DFT results

Crystal  Symmetry  Case  Functional  Result
InAu4Y  Cmmm, no. 65  -  r2SCAN  volume per atom 19.8 Å^3/atom
ordered In0.5Ga0.5S0.5Te0.25Se0.25  Pm, no. 6  -  PBEsol0  computed minimum vertical band gap 2.639 eV
ordered MgSn0.5Si0.5O3  R3, no. 146  -  HSE06  computed bandgap 5.40 eV
LiPt2Ru  P4/mmm, no. 123  -  HSE06  N(E) within ~0.2 eV of EF 0.663 states/eV per atom; mean magnitude of the group velocity on the Fermi surface 4.726 10⁵ m/s
PtPdAl2  Fm-3m  -  AM05  formation energy -0.93 eV/atom
AgP2  P21/c, no. 14  -  HSE06  computed bandgap 1.26 eV
Rb2AsPSe6  Imm2, no. 44  -  MS2  volume per atom 32.6 Å^3/atom
SnAuNaSe2  P2/c, no. 13  -  AM05  CBM effective mass 0.33 m_0
Mo4NbV  P-3m1, no. 164  -  PET-OMat-S (machine-learned potential)  min. optical phonon freq. at Γ (imag. as negative) 180.4 cm⁻¹
NO2  Im-3, no. 204  pressure: 2 GPa  rVV10  min. optical phonon freq. at Γ (imag. as negative) 76.27 cm⁻¹
Al3Ba3Ge2SbO14  P321, no. 150  -  PBEsol  formation energy -2.57 eV/atom
Bi3SnIn5Te  P1, no. 1  -  r2SCAN  formation energy -0.14 eV/atom